a-Be0.5Lu0.5O1.07N0.12 in contact with gallium nitride was studied in r²SCAN with hybrid band edges (remark: a learned potential made the glass; this method failed a lab check: barrier for electrons), where its conduction band discontinuity ΔEc (positive if higher in Be0.5Lu0.5O1.07N0.12) equals 1.82 eV.

cubic LaRu2(110) on a fluorite-type mercuric fluoride (110) substrate was studied in r²SCAN+rVV10 (remark: this method failed a lab check: work of separation), where its work of separation (WoS) equals 4.02 J m⁻².